Computed values

| Crystal | System | Functional | Remark | Vacancy-mediated migration barrier into an adjacent Hf vacancy [eV] |
|---|---|---|---|---|
| substitutional Pt on the Hf site in amorphous Hf41Si11N48 | mean over sites | PBEsol on r2SCAN geometries | not checked against measurements; a learned potential made the glass; some hops don't start from their lowest state; some hops end in hardly any well; sites were chosen for an easy hop of the host's atom | 1.16 |